Crystal; System; Method; Remark; Result
amorphous In2O3; "In atom (bonded to 6 O; 2.66 Å from the defect) at an O vacancy (charge +2; the missing O was bonded to 4 In; nearest metals In at 2.0 Å, In at 2.4 Å, In at 2.5 Å, In at 2.7 Å and In at 3.2 Å)"; HSE06 on r2SCAN geometries; "such values missed their lab check, which had only other elements; a learned potential made the glass; includes a lasting rearrangement of the glass; the sign means little, as η is near 1"; quadrupole coupling C_Q of ¹¹⁵In 162 MHz
amorphous In-Ga mixed oxide with a molar In-to-Ga ratio of 3:1; "In atom (bonded to 5 O; to 6 O without the defect; 2.22 Å from the defect) at an O vacancy (charge +2; the missing O was bonded to 4 In; nearest metals In at 2.0 Å, In at 2.2 Å, In at 2.3 Å, In at 3.0 Å and Ga at 3.2 Å)"; HSE06 on r2SCAN geometries; "such values missed their lab check, which had only other elements; a learned potential made the glass"; quadrupole coupling C_Q of ¹¹⁵In -146 MHz
InGaZnO4 (amorphous, low density, 5.24 g/cm³); "In atom (bonded to 6 O; to 5 O without the defect; 2.67 Å from the defect) at an O vacancy holding two H (charge +2; as one H on metal and a hydroxyl; the missing O was bonded to 1 In, 1 Ga and 1 Zn; nearest metals Ga at 1.6 Å, Zn at 2.0 Å, Zn at 3.0 Å, In at 3.0 Å and In at 3.6 Å)"; LAK on r2SCAN geometries; "such values missed their lab check, which had only other elements; a learned potential made the glass; the sign means little, as η is near 1"; quadrupole coupling C_Q of ¹¹⁵In 181 MHz
amorphous In-Ga-Zn-O (In:Ga:Zn = 2:1:1); "In atom (bonded to 6 O; 3.15 Å from the defect) at interstitial H (charge +1; as a hydroxyl; nearest metals Ga at 2.4 Å, In at 2.5 Å, Zn at 2.6 Å, In at 2.6 Å and Zn at 3.0 Å)"; LAK on r2SCAN geometries; "such values missed their lab check, which had only other elements; a learned potential made the glass"; quadrupole coupling C_Q of ¹¹⁵In 163 MHz
amorphous In-Zn mixed oxide with a molar In-to-Zn ratio of 5:1; "In atom (bonded to 6 O; 3.13 Å from the defect) at interstitial H (charge +1; as a hydroxyl; nearest metals In at 2.6 Å, In at 2.7 Å, In at 2.7 Å, In at 2.8 Å and In at 3.0 Å)"; LAK on r2SCAN geometries; "such values missed their lab check, which had only other elements; a learned potential made the glass"; quadrupole coupling C_Q of ¹¹⁵In 340 MHz
amorphous In-Ga-Zn-O (In:Ga:Zn = 3:1:2); In atom (bonded to 6 O at 2.09 to 2.28 Å), defect-free, quenched sample 3; LAK on r2SCAN geometries; "such values missed their lab check, which had only other elements; a learned potential made the glass"; quadrupole coupling C_Q of ¹¹⁵In -145 MHz
amorphous In-Ga mixed oxide with a molar In-to-Ga ratio of 1:1; In atom (bonded to 6 O at 2.10 to 2.55 Å), defect-free, quenched sample 4; r²SCAN; "such values missed their lab check, which had only other elements; a learned potential made the glass; the sign means little, as η is near 1"; "quadrupole coupling C_Q of ¹¹⁵In -141 MHz; field-gradient asymmetry η 0.99"
amorphous In-Ga-Zn-O (In:Ga:Zn = 3:1:1); "In atom (bonded to 5 O; 3.84 Å from the defect) at an O vacancy (charge +2; the missing O was bonded to 2 In, 1 Ga and 1 Zn; nearest metals Zn at 2.1 Å, In at 2.5 Å, In at 2.5 Å, Ga at 2.7 Å and In at 3.5 Å)"; HSE06 on r2SCAN geometries; "such values missed their lab check, which had only other elements; a learned potential made the glass; includes a lasting rearrangement of the glass"; quadrupole coupling C_Q of ¹¹⁵In 147 MHz
amorphous In-Zn oxide (In:Zn = 1:1); In atom (bonded to 6 O at 2.09 to 2.35 Å), defect-free, quenched sample 1; r²SCAN; "such values missed their lab check, which had only other elements; a learned potential made the glass"; "quadrupole coupling C_Q of ¹¹⁵In -139 MHz; field-gradient asymmetry η 0.47"
amorphous In-Ga-Zn oxide (In:Ga:Zn = 4:2:3); "In atom (bonded to 4 O and 1 H; to 5 O without the defect; 1.84 Å from the defect) at interstitial H (charge -1; as H on metal; nearest metals Ga at 1.8 Å, In at 1.8 Å, Zn at 2.5 Å, In at 2.8 Å and Ga at 2.8 Å)"; r²SCAN; "such values missed their lab check, which had only other elements; a learned potential made the glass; usually not the lowest form at this charge"; "quadrupole coupling C_Q of ¹¹⁵In 269 MHz; field-gradient asymmetry η 0.59"
amorphous In-Ga oxide (In:Ga = 1:5); "In atom (bonded to 5 O; 3.82 Å from the defect) at an O vacancy (charge +2; the missing O was bonded to 3 Ga; nearest metals Ga at 1.7 Å, Ga at 2.1 Å, Ga at 2.2 Å, Ga at 2.4 Å and Ga at 3.2 Å)"; HSE06 on r2SCAN geometries; "such values missed their lab check, which had only other elements; a learned potential made the glass"; quadrupole coupling C_Q of ¹¹⁵In -302 MHz
amorphous In-Ga-Zn-O (In:Ga:Zn = 5:1:3); "In atom (bonded to 6 O; 3.87 Å from the defect) at an O vacancy holding one H (charge +1; as H on metal; the missing O was bonded to 2 In and 1 Zn; nearest metals In at 2.1 Å, In at 2.1 Å, Zn at 2.2 Å, In at 3.2 Å and Zn at 3.2 Å)"; LAK on r2SCAN geometries; "such values missed their lab check, which had only other elements; a learned potential made the glass"; quadrupole coupling C_Q of ¹¹⁵In 166 MHz
amorphous In-Ga-Zn-O (In:Ga:Zn = 1:1:2); "In atom (bonded to 5 O; to 6 O without the defect; 3.80 Å from the defect) at interstitial H (charge -1; as a hydroxyl; nearest metals Ga at 2.5 Å, Zn at 2.8 Å, In at 2.9 Å, Ga at 3.0 Å and Zn at 3.3 Å)"; LAK on r2SCAN geometries; "such values missed their lab check, which had only other elements; a learned potential made the glass; metals trap two of the electrons, and in HSE06 such forms are almost never as stable as charge +1; includes a lasting rearrangement of the glass"; quadrupole coupling C_Q of ¹¹⁵In -253 MHz